First-principles data

Formula & Symmetry & Theory & Remark & Result \\
\hline
CoNi7 & Fm-3m & HSE06 hybrid DFT & - & mean density of states in a window of roughly ±0.2 eV centred on EF 0.491 states/eV per atom; near-EF spin polarization -47.83 %; highest spin magnetic moment among all atomic sites 2.149 μ_B \\
intermetallic BaZnGa & P4/nmm & optB88-vdW & doubtful: the average over energy may be far from the value at the Fermi level itself, and can even change the other way & mean density of states in a window of roughly ±0.2 eV centred on EF 0.612 states/eV per atom \\